1. WNi4 [Immm]: MACE-MPA-0 (machine-learned potential) energy of formation -0.01 eV/atom
2. Mo2IrPt5 [Amm2]: PET-OMat-S (machine-learned potential) volume 15.4 Å³/atom
3. HfZrTa2Ge2 [I4mm]: PBEsol volume 18.1 Å³/atom
4. TaWAs2 [Pmc2_1], 1 + 1 superlattice: LDA (remark: doubtful: it includes the strain energy of another functional's geometry) energy of formation -0.29 eV/atom
5. scandium nitride (ScN) [P4_2/mnm]: r2SCAN hole mass (harmonic mean over directions) 1.842 m_e, median energy of the optical transitions 6.191 eV
6. MgZnC [F-43m], 1 + 1 superlattice: LDA calculated band gap 0.86 eV
7. HfMn2Co2Zn [P-4m2], 2 + 2 superlattice: PBEsol bulk modulus 190 GPa
8. Ba3Ca3S5 [C2/m], 2 + 2 superlattice: SCAN+rVV10 density of states within about 0.4 eV of the Fermi level 0.332 states/eV per atom
9. MnCoN2 [P-4m2], 4 + 4 superlattice: r2SCAN density of states within about 0.4 eV of the Fermi level 0.705 states/eV per atom
10. Mn2Rh2Co2AlGa [P-4m2], 1 + 1 superlattice: r2SCAN net moment 1.13 μB/atom
11. PtMn2Ni2 [P4/n], 2 + 2 superlattice: r2SCAN density of states within about 0.4 eV of the Fermi level 1.372 states/eV per atom
12. NaCdInS3 [Cm]: HSE06 calculated band gap 2.39 eV
13. CaPd2GeSi [I4mm]: AM05 (remark: doubtful: it includes the strain energy of another functional's geometry) energy of formation -0.78 eV/atom
14. ZrScAl [P3m1], 2 + 2 superlattice: PBEsol energy of formation -0.34 eV/atom
15. CuCNSe [R3m]: PBEsol static permittivity 5.9
16. RbZnP [P6_3/mmc]: PET-MAD-S 1.6+D3(BJ) (machine-learned potential) energy of formation -0.57 eV/atom
17. HfTiGe2O8 [P2/c], 2 + 2 superlattice: r2SCAN hole mass (harmonic mean over directions) 3.114 m_e, median energy of the optical transitions 7.991 eV
18. ZrTiTaVN2 [Pmm2], 1 + 1 superlattice: PET-OMat-S (machine-learned potential) bulk modulus 204 GPa
19. Co2Ni2In2BiSb [Pm], 2 + 2 superlattice: PET-OMat-S (machine-learned potential) energy of formation 0.02 eV/atom
20. AuCuCoSn [Pmmm]: r2SCAN volume 14.8 Å³/atom
21. V3Cr3Au2 [R-3], 2 + 2 superlattice: PBEsol energy of formation 0.09 eV/atom
22. CaIrPtGe2 [P4/nmm]: rMS-RPBEl density of states within about 0.4 eV of the Fermi level 0.362 states/eV per atom
23. Cu2InAlS2TeSe [P1], 1 + 1 superlattice: PBEsol hole mass (harmonic mean over directions) 0.292 m_e
24. NiPtO4 [P-3m1], 3 + 3 superlattice: r2SCAN (remark: doubtful: it includes the strain energy of another functional's geometry) energy of formation -0.62 eV/atom